First-principles data

tetragonal ordered HfPdCuIn0.5Ga0.5 [P-4m2], neutral v_Hf (14-fold site), 32-atom supercell, referenced to the pure elements
functional: HSE06
remark: doubtful: it includes the strain energy of another functional's geometry
E_f: 1.42 eV

tetragonal MgYPd5As2 [P4/mmm]
functional: r2SCAN
density of states within about 0.4 eV of the Fermi energy: 0.292 states/eV per atom
G_VRH: 32.84 GPa
aggregate Young's modulus Y (VRH): 90.87 GPa
elastic stiffness constant C11: 192.3 GPa
elastic stiffness constant C12: 65.72 GPa
elastic stiffness constant C13: 123.3 GPa